L21 AlFe2Nb, biaxial ε∥ = +0.75%, (001) plane by DFT (PBE) -> volume 13.0 Å³/atom